Computed values

PBE gives As replacing P (next to 2 Mo and 4 Ta) in MoWTa2P4 in Cm, #8 (doped with 25% arsenic) a D(E) averaged from about 0.4 eV below to about 0.4 eV above EF of 0.422 states/eV per atom. rev-vdW-DF2 gives Cl replacing Se (next to 3 Nb) in WNbSe4 in P-6m2, #187 (site fraction 1/16) a D(E) averaged from about 0.4 eV below to about 0.4 eV above EF of 0.313 states/eV per atom. PBEsol gives a neutral missing P atom in Zr6P2O in C2/m, #12 (27-atom supercell) a D(E) averaged from about 0.4 eV below to about 0.4 eV above EF of 0.742 states/eV per atom. vdW-DF-cx predicts that Cl substituting for Se (next to 3 Nb) in NbWS2Se2 in P3m1 (25% Cl) has a D(E) averaged from about 0.4 eV below to about 0.4 eV above EF of 0.200 states/eV per atom. MS2 gives AlAg3 in Pm-3m a D(E) averaged from about 0.4 eV below to about 0.4 eV above EF of 0.299 states/eV per atom. AM05 gives C14 Laves phase Mg2Ba a D(E) averaged from about 0.4 eV below to about 0.4 eV above EF of 0.800 states/eV per atom. PBE predicts that Mg replacing Li (site 1 of 2) in AgLi2F4 in C2/c, #15 (doped with 25% magnesium) (remark: doubtful: the average over energy may be far from the value at the Fermi level itself, and can even change the other way) has a D(E) averaged from about 0.4 eV below to about 0.4 eV above EF of 0.304 states/eV per atom. LAK gives C replacing As (next to 2 Al, 2 Ga and 2 Sc) in Al2GaScAs4 in I4/mmm, #139 (site fraction 1/16) a D(E) averaged from about 0.4 eV below to about 0.4 eV above EF of 0.284 states/eV per atom.